DFT results

* Nb$_2$Ta (space group Cmcm): HSEsol+SOC volume 17.5 Å³/atom
* Zn$_2$AuCa$_2$ (space group Immm): HISS lowest optical phonon at the zone centre (negative if imaginary) 58.85 cm⁻¹
* Zr$_3$S$_5$Te (space group P3m1): optPBE-vdW bulk modulus 30 GPa
* Cd$_3$PBrI$_2$ (space group Pm), with the lattice vectors of Cd$_3$PClI$_2$: PBEsol mean distance to the nearest neighbour 2.609 Å, mean distance from the Br site to its 3 nearest neighbours 2.771 Å
* Ge5SSeTe3 (space group Cm): LDA volume 23.7 Å³/atom
* ordered Mg$_{0.75}$Cd$_{0.25}$O (space group Pmmm), +1.5% strain along [100], no Poisson relaxation: PBEsol lowest optical phonon at the zone centre (negative if imaginary) 112.4 cm⁻¹, mean electronic relative permittivity 4.005, long-wavelength refractive index (mean over directions) 2.001
* B2 AlRu (space group Pm$\bar{3}$m), -2.4% axial strain in the [001] direction: rev-vdW-DF2 density of states within about 0.2 eV of the Fermi level 0.783 states/eV per atom, mean Fermi velocity 5.611 10⁵ m/s, Drude plasma energy (mean over directions) 7.861 eV, Drude plasma energy (in the basal plane) 7.817 eV, Drude plasma energy (along c) 7.949 eV, resistivity times mean free path, ρλ (mean over directions) 5.555 10⁻¹⁶ Ω m²
* AlZnTa (space group P4/nmm): HSE06 density of states within about 0.2 eV of the Fermi level 0.352 states/eV per atom
* RaPdI6 (space group R-3m): PET-MAD-S 1.6 (machine-learned potential) shear modulus (Hill average) 8.44 GPa, Young's modulus (Hill average) 22.03 GPa, elastic constant C11 25.49 GPa, elastic constant C12 10.91 GPa, elastic constant C13 15.73 GPa, elastic constant C33 40.72 GPa
* NiGe (space group Pmmn): HSE06 lowest optical phonon at the zone centre (negative if imaginary) 96.45 cm⁻¹
* TiLi$_2$Na$_2$O$_4$ (space group C2/m): r²SCAN formation energy -2.46 eV/atom
* ZrRuFeSi (space group F-43m): AM05 volume 13.6 Å³/atom